- rhombohedral titanium gold carbide (Ti$_{4}$Au$_{4}$C$_{3}$) [R$\bar{3}$m]: DFT (r2SCAN) net magnetization 0.00 μB/atom
- ReMn3Co8Ge4 [Pm-3m]: DFT (r2SCAN) net magnetization 1.25 μB/atom
- monoclinic scandium cobalt boride (ScCo$_{4}$B$_{4}$) [P2/c]: DFT (r2SCAN) (remark: the magnetic order is undecided) net magnetization 0.00 μB/atom
- orthorhombic AgBa$_{6}$O$_{24}$Sn$_{8}$Sr [Amm2]: r2SCANh net magnetization 0.03 μB/atom